SrOsO4(OH)2 in P1 by r²SCAN → E_form -1.48 eV/atom
Lu2CI2 in R-3m by r2SCAN+rVV10 → interlayer sliding barrier 1.08 meV/Å², interlayer sliding barrier (at the harder gap if there are two) 1.08 meV/Å²
PtBe2 in I4/mmm by r²SCAN → E_form -0.33 eV/atom
AgPI2F6 in P2/m by r²SCAN → calculated minimum vertical gap between the valence and conduction bands 0.41 eV
KBeP in P-6m2 by LAK → volume per atom 20.8 A^3/atom
BaMn2S3 in Cmcm by r²SCAN → maximum local magnetic moment 3.77 μ_B, magnetization 0.00 T, energy change from FM to the most stable non-FM ordering -450 meV per magnetic atom
TiPdSi in Pnma by r²SCAN → theoretical density 6.87 g cm⁻³, formation energy with respect to competing phases -92 meV atom⁻¹, cohesive energy 5.35 eV/atom, DOS at the Fermi level 0.13 per eV per atom
Cr3O2F5 in C2/c by r2SCAN+U → magnetization M 0.00 μB per atom